| Compound | Space group | Case | lab value | Method | Remark | Result |
|---|---|---|---|---|---|---|
| AgSeO3 | P21/m, no. 11 | 2D form, layer number N = 1 | - | r²SCAN+D3(BJ) | - | computed electronic band gap 0.00 eV |
| Ta3W5 | Im-3m | - | - | RPA@r²SCAN | - | ΔH_mix from the Im-3m end members W and Ta -93.72 meV per atom |
| Hf6BGe2 | P31m, no. 157 | V_Hf[0] (14-fold site), 27-atom host supercell | - | r²SCAN+SOC | - | electronic DOS in a window of about ±0.4 eV centered on the Fermi energy 0.663 states/eV per atom |
| Ti6ZnBi | Pm-3, no. 200 | Zn_Bi[0], 32-atom host supercell | - | rVV10 | - | electronic DOS in a window of about ±0.4 eV centered on the Fermi energy 1.410 states/eV per atom |
| In2SiS2Se | P-1 | sheet, 2 layers | - | DFT-LDA | - | VBM depth below vacuum 4.78 eV |
| CaSn2 | R-3m, no. 166 | (11-20) face, film thickness 4.4 Å | - | SevenNet-0 (machine-learned potential) | - | E_surf 0.50 J/m2 |
| langasite-type Ba3Ga3Si2NbO14 | - | K_Ba, 1/6 substitution | - | BEEF-vdW | - | net spin magnetic moment per cell 0.999 μ_B; maximum local spin moment 0.364 μ_B |
| AlSCl | P21/m, no. 11 | - | - | HSE06+D3(BJ) | - | computed largest Eg near the Fermi energy 4.949 eV; computed E_gap (HOMO-LUMO) 4.949 eV |
| SrCa3Hf4O12 | Pm, no. 6 | - | - | HSE06 hybrid DFT | - | computed largest Eg near the Fermi energy 6.072 eV; computed E_gap (HOMO-LUMO) 6.072 eV |
| Ti2HgCl4 | P-1, no. 2 | Se_Cl (site 2 of 2), 1/16 substitution | - | DFT-LDA | doubtful: it includes the strain energy of another functional's geometry | ΔE_sub 1.55 eV |
| CdZnSe2 | Pmn21, no. 31 | - | - | HSE06 hybrid DFT | - | E_f -0.80 eV atom⁻¹ |
| ZrCo5 | F-43m, no. 216 | V_Co[0] (16-fold site), 24-atom host supercell | - | DFT-LDA | - | electronic DOS in a window of about ±0.4 eV centered on the Fermi energy 1.509 states/eV per atom; spin polarisation of the electronic states near the Fermi level -59.52 %; net spin magnetic moment per cell 22.6 μ_B; maximum local spin moment 1.641 μ_B |
| Al5P2Sb3 | R3m, no. 160 | - | - | r2SCAN meta-GGA | - | E_f -0.37 eV atom⁻¹ |
| In7P6Sb | P1, no. 1 | Ge_P (site 4 of 6), 1/12 substitution | - | r2SCAN meta-GGA | - | computed largest Eg near the Fermi energy 0.401 eV; computed E_gap (HOMO-LUMO) 0.000 eV |
| Ti2WAl | Fm-3m, no. 225 | Al_W[0], 32-atom cell, chemical potentials of the pure elements | - | r²SCAN+SOC | doubtful | formation energy -1.21 eV |
| GdNbO4 | P2/c, no. 13 | (0 0 1) face, film thickness 10.6 Å | - | HSE06 hybrid DFT | - | maximum local spin moment 6.948 μ_B |
| Sn2PtSe5S | Cm | - | - | rev-vdW-DF2 | - | E_f -0.38 eV atom⁻¹ |
| Zr2Ti2BiSb | I4mm, no. 107 | (1 0 0) face, film thickness 4.0 Å | - | r2SCAN meta-GGA | - | electron work function 3.63 eV |
| Mg2VRh5B2 | P4/mbm, no. 127 | Fe_V, 1/4 substitution | - | HSE06 hybrid DFT | - | ΔE_sub -0.02 eV |
| Ti4CoPd | P4/mmm | - | - | r²SCAN+rVV10 | doubtful: it includes the strain energy of another functional's geometry | E_f -0.37 eV atom⁻¹ |
| La2NiAgZn | P21/m, no. 11 | (0 0 1) face, film thickness 20.7 Å | - | SG4 | - | electronic DOS in a window of about ±0.2 eV centered on the Fermi energy 0.781 states/eV per atom |
| Nb5MoSn2 | P-4m2, no. 115 | - | - | r2SCAN meta-GGA | - | unit-cell edge length a 5.257 Å; c lattice constant 5.280 Å |
| VCo2NiSi5 | P3m1 | (11-20) surface, 7.5 Å film | - | r2SCAN meta-GGA | - | electron work function 4.80 eV |
| Gd2Au2Sn | P4/mbm, no. 127 | (1 0 0) face, film thickness 3.9 Å | - | SevenNet-0 (machine-learned potential) | - | E_surf 0.90 J/m2 |
| MgCdTe2 | Pmc21, no. 26 | (1 1 0) face, film thickness 15.8 Å | - | HSE06 hybrid DFT | - | E_surf 0.27 J/m2 |
| Mn4GaAl | Cmmm, no. 65 | (1 0 0) face, film thickness 7.8 Å | - | GGA-PBEsol | doubtful | magnetization M 0.01 μB/atom |
| Sr3Cu4Al2 | C2/m, no. 12 | - | - | GGA-PBEsol | - | E_f -0.17 eV atom⁻¹ |
| Rh3NiAl6 | P3m1 | neutral Ni-on-Rh antisite (site 2 of 3), 30-atom cell | - | DFT-LDA | - | electronic DOS in a window of about ±0.4 eV centered on the Fermi energy 0.453 states/eV per atom |
| Mg4SnS3Te2 | Cm | - | - | MN15-L | - | median energy of optical transitions 4.710 eV |
| chalcopyrite CuInS2 | I-42d, no. 122 | - | band gap = 1.53 eV (bulk) | HISS | - | computed largest Eg near the Fermi energy 1.705 eV; computed E_gap (HOMO-LUMO) 1.705 eV |
| monoclinic BaBiO3 | C2/m, no. 12 | K_Ba, 1/6 substitution | - | GGA-PBEsol | - | electronic DOS in a window of about ±0.4 eV centered on the Fermi energy 0.126 states/eV per atom |
| GaAl5As4Sb2 | P2, no. 3 | Mg_Al (site 1 of 3), 1/10 substitution | - | PBEsol+D3(BJ) | doubtful: it includes the strain energy of another functional's geometry | ΔE_sub 0.48 eV |